Calculated properties

| Compound | Space group | Functional | Remark | Result |
|---|---|---|---|---|
| Y3CuSiS7 | P63 | r²SCAN | signs depend on the cell's orientation | electro-optic tensor element r33 -1.46 pm/V; electro-optic tensor element r13 0.88 pm/V; electro-optic tensor element r51 0.08 pm/V; electro-optic tensor element r41 -0.02 pm/V |
| Ba3B6O11F2 | P21 | r²SCAN | signs depend on the cell's orientation | electro-optic tensor element r52 0.34 pm/V; electro-optic tensor element r43 0.23 pm/V |
| BaW2TeO9 | P21 | r²SCAN | signs depend on the cell's orientation | electro-optic tensor element r12 3.63 pm/V; electro-optic tensor element r32 3.47 pm/V; electro-optic tensor element r22 2.57 pm/V; electro-optic tensor element r52 -2.28 pm/V; electro-optic tensor element r41 -1.47 pm/V; electro-optic tensor element r43 1.20 pm/V |
| AsOF | Cc | r2SCAN and r2SCAN+rVV10 | signs depend on the cell's orientation | electro-optic tensor element r11 -5.64 pm/V; electro-optic tensor element r62 1.55 pm/V; electro-optic tensor element r33 1.00 pm/V; electro-optic tensor element r53 -0.84 pm/V; electro-optic tensor element r23 -0.83 pm/V; electro-optic tensor element r42 -0.22 pm/V |